Calculated properties

| Compound | Symmetry | System | Theory | e²Qq/h of ¹¹⁵In [MHz] | Site spin magnetisation (Voronoi-cell integration) [electrons] |
|---|---|---|---|---|---|
| bixbyite indium oxide | Ia-3 | N-Mo pair (N_O–Mo_In), charge +1, spin 1/2, on the In site with 6 O at a mean 2.19 Å, about C1 symmetry, nucleus: In with 6 O at 2.12 to 2.24 Å, 3.95 Å from the atom with the most spin | DD-PBE0 on HSE06 geometries | -123 | 0.003 |